{"compound": "Pt₃S₃TeSe₂", "space_group": "Cm, No. 8", "system": "biaxial ε∥ = -0.8%, (001) plane", "method": "HSEsol", "density of states within about 0.2 eV of the Fermi level [states/eV per atom]": 0.099}
{"compound": "W₄Fe", "space_group": "I4/m, No. 87", "method": "PBEsol", "volume [Å³/atom]": 14.9}
{"compound": "BaAl₂Hf₂O₈", "space_group": "P3̄, No. 147", "system": "lattice parameters set to BaAl₂Ti₂O₈ values", "method": "r2SCAN", "elastic constant C13 [GPa]": 88.57, "elastic constant C33 [GPa]": 130.9, "elastic constant C44 [GPa]": 15.33, "Poisson's ratio (Hill average)": 0.414, "longitudinal speed of sound in a polycrystal [km/s]": 5.010, "transverse speed of sound in a polycrystal [km/s]": 1.915}
{"compound": "Au3CuIn2", "space_group": "P3m1", "method": "PBEsol", "lattice constant a [Å]": 3.158, "lattice constant c [Å]": 12.58, "density [g/cm³]": 13.51, "mean distance to the nearest neighbour [Å]": 2.737}
{"compound": "Sr₃MnBi₂O₉", "space_group": "P3̄m1, No. 164", "method": "HSEsol", "volume [Å³/atom]": 13.6}
{"compound": "BeHg2SSe2", "space_group": "Imm2", "method": "PBEsol", "volume [Å³/atom]": 23.2}
{"compound": "Ta₂NbC₃", "space_group": "Cmmm, No. 65", "method": "r2SCAN", "formation energy [eV/atom]": -0.72}
{"compound": "W₃Co₂Al₃", "space_group": "P6̄2m, No. 189", "system": "biaxial ε∥ = +1.2%, (112̄0) plane", "method": "PBEsol", "density of states within about 0.2 eV of the Fermi level [states/eV per atom]": 0.663, "energy relative to the unstrained cell [meV/atom]": 3.621, "mean in-plane stress, positive in tension [GPa]": 3.562}
{"compound": "C32H16B2Co2O8", "space_group": "P-1", "method": "HSE06", "calculated band gap [eV]": 2.69}
{"compound": "AgTlS₂", "space_group": "R3̄m, No. 166", "method": "r2SCAN", "calculated band gap [eV]": 0.00, "measured": "AgTlS2 (phase not stated): band gap 1.1 eV"}
{"compound": "Hg₂BeTe₃", "space_group": "I4/mmm, No. 139", "method": "HSE06", "density of states within about 0.2 eV of the Fermi level [states/eV per atom]": 0.401}
{"compound": "Na3Sc3Ga2N6", "space_group": "P-6", "method": "LDA", "volume [Å³/atom]": 12.7}
{"compound": "UHg₂", "space_group": "P6/mmm, No. 191", "system": "ε_biax = +3.6% in the (0001) plane, all other strains zero", "method": "LDA", "calculated band gap [eV]": 0.00}
{"compound": "ordered Hf₀.₅Ti₀.₅Rh₃", "space_group": "P4/mmm, No. 123", "system": "biaxial ε∥ = -2.4%, (001) plane", "method": "PBEsol", "volume [Å³/atom]": 13.9}
{"compound": "C₆H₂B₂Cl₂Se₄", "space_group": "P1̄, No. 2", "system": "biaxial ε∥ = -3%, (001) plane", "method": "r2SCAN+D3(BJ)", "longest distance from Se to its first shell of neighbours [Å]": 1.927}
{"compound": "Ni₅SnAs₂", "space_group": "Immm, No. 71", "method": "HSE06", "volume [Å³/atom]": 13.3}
{"compound": "Sr3Al3Ge2TaO14", "space_group": "P321", "method": "PBEsol", "static dielectric constant": 12.7}
{"compound": "PdNiSn₂", "space_group": "P2₁/m, No. 11", "system": "pressure: 6 GPa", "method": "r2SCAN+SOC", "density of states within about 0.2 eV of the Fermi level [states/eV per atom]": 0.281}
{"compound": "LaErNi₄Ga₂", "space_group": "P6̄m2, No. 187", "method": "PET-OMat-S (machine-learned potential)", "formation energy [eV/atom]": -0.54}
{"compound": "Au₂HgGeS₃Se", "space_group": "Cm, No. 8", "method": "PET-OMAD-S (machine-learned potential)", "lowest optical phonon at the zone centre (negative if imaginary) [cm⁻¹]": 29.96}
{"compound": "Co4SiGe", "space_group": "Pmn21", "system": "on the lattice of Ru4SiGe", "method": "r2SCAN", "mean distance to the nearest neighbour [Å]": 2.417, "mean distance from the Co site to its 13 nearest neighbours [Å]": 2.730}
{"compound": "ScPTe", "space_group": "P4/nmm, No. 129", "method": "HSE06", "volume [Å³/atom]": 23.0}
{"compound": "rhombohedral BiAlO₃", "system": "biaxial ε∥ = +1%, (112̄0) plane", "method": "PBEsol", "energy relative to the unstrained cell [meV/atom]": 1.567, "mean in-plane stress, positive in tension [GPa]": 2.612}
{"compound": "CrSn₂O₆", "space_group": "P4₂/mnm, No. 136", "system": "-0.8% axial strain in the [110] direction", "method": "r2SCAN", "lattice constant a [Å]": 4.623, "lattice constant c [Å]": 9.422, "density [g/cm³]": 6.356, "mean distance to the nearest neighbour [Å]": 1.947, "shortest distance from O to its first shell of neighbours [Å]": 1.895, "longest distance from O to its first shell of neighbours [Å]": 2.091}